Computed values

Formula & Symmetry & Method & Computed bandgap [eV] \\
\hline
tetragonal AlGa$_2$InP$_4$ & P$\bar{4}$2m & HSE06 hybrid DFT & 2.25 \\